DFT results

| crystal | symmetry | case | functional | result |
|---|---|---|---|---|
| GeSbS$_3$ | #160 | - | r²SCAN+rVV10 | atomic volume 21.7 A^3/atom |
| SrO$_2$ | #63 | +0.75% uniaxial strain along [001] | LDA | average electronic part of the relative permittivity 2.880; n$_{avg}$ (long-wavelength limit, mean over directions) 1.697 |
| Mg$_6$TiO$_8$ | #225 | - | LDA | atomic volume 9.6 A^3/atom |
| RbCaSbI$_6$ | #149 | - | HSE06 | minimum optical phonon frequency ω$_{min}$ at the Γ point (imaginary modes negative) 17.90 cm^-1 |
| Rb2SnF2Cl4 | C2/m | - | r²SCAN0 | theoretical direct gap E$_g$,dir 6.100 eV |
| CrAl2 | P6/mmm | - | r²SCAN+SOC | DOS near E$_F$ (about ±0.2 eV) 0.614 states/eV per atom |
| Hf$_4$InB$_2$P | #187 | - | MACE-MPA-0 (machine-learned potential) | isotropic shear modulus μ (Hill approximation) 70.37 GPa; Young's modulus (Voigt–Reuss–Hill average) 177.6 GPa; second-order elastic constant C$_{11}$ 196.8 GPa; second-order elastic constant C$_{12}$ 79.32 GPa; second-order elastic constant C$_{13}$ 83.37 GPa; second-order elastic constant C$_{33}$ 236.3 GPa |
| IrNiSn$_4$ | #123 | - | BEEF-vdW | formation energy from the elements -0.19 eV/atom |